| formula | system | method | remark | result |
|---|---|---|---|---|
| amorphous indium gallium zinc oxide with an atomic ratio of In:Ga:Zn = 2:1:2 | O atom (bonded to 3 In and 1 Ga at 1.87 to 2.60 Å), defect-free, quenched sample 2 | r2SCAN with semicore states | such values missed their lab check; a learned potential made the glass | ¹⁷O quadrupole coupling constant (C_Q) 2.44 MHz |
| InGaZnO4 in the amorphous phase | O atom (of a hydroxyl; neighbours Zn at 2.04 Å (which has 5 O), Ga at 2.17 Å (6 O), In at 2.32 Å (6 O); H at 0.986 Å; 0.99 Å from the defect) at interstitial H (charge +1; as a hydroxyl; nearest metals Zn at 2.2 Å, In at 2.6 Å, Ga at 2.7 Å, In at 2.8 Å and Ga at 2.9 Å) | r²SCAN | such values missed their lab check; a learned potential made the glass | ¹⁷O quadrupole coupling constant (C_Q) -4.89 MHz; asymmetry η_Q of the quadrupole coupling tensor 0.53 |
| In2O3 in the amorphous phase | O atom (bonded to 4 In; 3.35 Å from the defect) at an O vacancy (charge 0; the missing O was bonded to 3 In; nearest metals In at 1.7 Å, In at 2.0 Å, In at 2.6 Å, In at 3.8 Å and In at 3.8 Å) | LAK on r2SCAN geometries | such values missed their lab check; a learned potential made the glass; it may ionize in a larger cell; the sign means little, as η is near 1 | ¹⁷O quadrupole coupling constant (C_Q) -1.55 MHz |
| amorphous indium gallium zinc oxide with an atomic ratio of In:Ga:Zn = 1:1:4 | O atom (bonded to 1 In and 3 Zn; 2.99 Å from the defect) at an O vacancy (charge 0; the missing O was bonded to 4 Zn; nearest metals Zn at 1.5 Å, Zn at 1.8 Å, Zn at 1.9 Å, Zn at 3.2 Å and Zn at 3.3 Å) | LAK on r2SCAN geometries | such values missed their lab check; a learned potential made the glass | ¹⁷O quadrupole coupling constant (C_Q) 3.83 MHz |
| amorphous In-Ga oxide (In:Ga = 1:2) | O atom (bonded to 3 Ga; 3.99 Å from the defect) at interstitial H (charge -1; as a hydroxyl; nearest metals Ga at 2.4 Å, In at 2.5 Å, In at 2.8 Å, Ga at 2.9 Å and Ga at 3.0 Å) | HSE06 on r2SCAN geometries | such values missed their lab check; a learned potential made the glass; it may ionize in a larger cell; metals trap two of the electrons, and in HSE06 such forms are almost never as stable as charge +1 | ¹⁷O quadrupole coupling constant (C_Q) 3.89 MHz |
| amorphous In-Zn mixed oxide with a molar In-to-Zn ratio of 1:2 | O atom (bonded to 2 In and 2 Zn; 2.39 Å from the defect) at interstitial H (charge -1; as H on metal; nearest metals Zn at 1.7 Å, Zn at 1.7 Å, Zn at 1.8 Å, Zn at 2.8 Å and In at 3.2 Å) | r²SCAN | such values missed their lab check; a learned potential made the glass; it may ionize in a larger cell; usually not the lowest form at this charge | ¹⁷O quadrupole coupling constant (C_Q) 2.11 MHz; asymmetry η_Q of the quadrupole coupling tensor 0.40 |
| amorphous indium gallium zinc oxide with an atomic ratio of In:Ga:Zn = 5:1:3 | O atom (bonded to 3 In and 1 Zn; 3.91 Å from the defect) at interstitial H (charge +1; as a hydroxyl; nearest metals In at 2.5 Å, In at 2.5 Å, In at 3.0 Å, In at 3.0 Å and In at 3.0 Å) | r²SCAN | such values missed their lab check; a learned potential made the glass | ¹⁷O quadrupole coupling constant (C_Q) -1.30 MHz; asymmetry η_Q of the quadrupole coupling tensor 0.83 |
| amorphous indium gallium zinc oxide with an atomic ratio of In:Ga:Zn = 1:2:1 | O atom (bonded to 1 In and 2 Ga; 2.67 Å from the defect) at an O vacancy holding one H (charge -1; as H on metal; the missing O was bonded to 1 In, 2 Ga and 1 Zn; nearest metals Ga at 1.6 Å, In at 1.8 Å, Ga at 2.1 Å, Zn at 2.6 Å and Zn at 3.6 Å) | LAK on r2SCAN geometries | such values missed their lab check; a learned potential made the glass; metals trap two of the electrons, and in HSE06 such forms are almost never as stable as charge +1 | ¹⁷O quadrupole coupling constant (C_Q) 5.64 MHz |
| amorphous indium gallium zinc oxide with an atomic ratio of In:Ga:Zn = 3:1:2 | O atom (bonded to 2 In and 1 Ga; 2.07 Å from the defect) at interstitial H (charge -1; as a hydroxyl; nearest metals Ga at 2.4 Å, In at 2.6 Å, Zn at 2.7 Å, In at 2.7 Å and In at 2.9 Å) | r²SCAN | such values missed their lab check; a learned potential made the glass; metals trap two of the electrons, and in HSE06 such forms are almost never as stable as charge +1; includes a lasting rearrangement of the glass | ¹⁷O quadrupole coupling constant (C_Q) 4.88 MHz; asymmetry η_Q of the quadrupole coupling tensor 0.54 |
| amorphous In-Ga-Zn oxide (In:Ga:Zn = 10:1:1) | O atom (bonded to 3 In; 3.86 Å from the defect) at interstitial H (charge -1; as a hydroxyl; nearest metals In at 2.6 Å, Ga at 2.6 Å, Ga at 2.8 Å, In at 2.8 Å and In at 3.1 Å) | LAK on r2SCAN geometries | such values missed their lab check; a learned potential made the glass; it may ionize in a larger cell; metals trap two of the electrons, and in HSE06 such forms are almost never as stable as charge +1; includes a lasting rearrangement of the glass | ¹⁷O quadrupole coupling constant (C_Q) 4.09 MHz |
| amorphous indium gallium zinc oxide with an atomic ratio of In:Ga:Zn = 2:1:1 | O atom (bonded to 2 In and 1 Ga at 1.79 to 2.13 Å), defect-free, quenched sample 5 | HSE06 on r2SCAN geometries | such values missed their lab check; a learned potential made the glass | ¹⁷O quadrupole coupling constant (C_Q) 4.96 MHz |
| amorphous indium gallium zinc oxide with an atomic ratio of In:Ga:Zn = 4:1:1 | O atom (bonded to 3 In; 2.79 Å from the defect) at an O vacancy (charge +2; the missing O was bonded to 3 In and 1 Ga; nearest metals In at 2.2 Å, Ga at 2.2 Å, In at 2.4 Å, In at 2.7 Å and Zn at 3.0 Å) | LAK on r2SCAN geometries | such values missed their lab check; a learned potential made the glass; includes a lasting rearrangement of the glass | ¹⁷O quadrupole coupling constant (C_Q) -3.00 MHz |
| amorphous In-Ga mixed oxide with a molar In-to-Ga ratio of 3:1 | O atom (bonded to 2 In and 1 Ga; 3.86 Å from the defect) at an O vacancy holding two H (charge 0; as two H on metals; the missing O was bonded to 1 In and 2 Ga; nearest metals Ga at 1.8 Å, In at 2.2 Å, Ga at 2.5 Å, Ga at 2.9 Å and Ga at 3.5 Å) | HSE06 on r2SCAN geometries | such values missed their lab check; a learned potential made the glass | ¹⁷O quadrupole coupling constant (C_Q) 5.09 MHz |
| amorphous In-Ga-Zn oxide (In:Ga:Zn = 1:1:2) | O atom (of a hydroxyl; neighbours Zn at 2.03 Å (which has 4 O), Zn at 2.17 Å (3 O), In at 2.22 Å (6 O); H at 0.971 Å; 0.97 Å from the defect) at interstitial H (charge -1; as a hydroxyl; nearest metals Zn at 2.3 Å, Zn at 2.4 Å, In at 2.5 Å, Zn at 2.8 Å and Zn at 3.1 Å) | HSE06 on r2SCAN geometries | such values missed their lab check; a learned potential made the glass; metals trap two of the electrons, and in HSE06 such forms are almost never as stable as charge +1 | ¹⁷O quadrupole coupling constant (C_Q) -5.83 MHz; asymmetry η_Q of the quadrupole coupling tensor 0.44 |
| amorphous indium gallium zinc oxide with an atomic ratio of In:Ga:Zn = 1:4:1 | O atom (bonded to 1 In and 2 Ga; 3.32 Å from the defect) at an O vacancy (charge +2; the missing O was bonded to 3 Ga; nearest metals Ga at 1.8 Å, Ga at 2.1 Å, Ga at 2.3 Å, In at 2.8 Å and Ga at 3.3 Å) | LAK on r2SCAN geometries | such values missed their lab check; a learned potential made the glass; includes a lasting rearrangement of the glass | ¹⁷O quadrupole coupling constant (C_Q) 4.88 MHz |
| Ga2O3 in the amorphous phase | O atom (bonded to 2 Ga; to 3 Ga without the defect; 3.74 Å from the defect) at interstitial H (charge -1; as a hydroxyl; nearest metals Ga at 2.4 Å, Ga at 2.4 Å, Ga at 2.8 Å, Ga at 3.0 Å and Ga at 3.3 Å) | LAK on r2SCAN geometries | such values missed their lab check; a learned potential made the glass; metals trap two of the electrons, and in HSE06 such forms are almost never as stable as charge +1; includes a lasting rearrangement of the glass | ¹⁷O quadrupole coupling constant (C_Q) 4.67 MHz |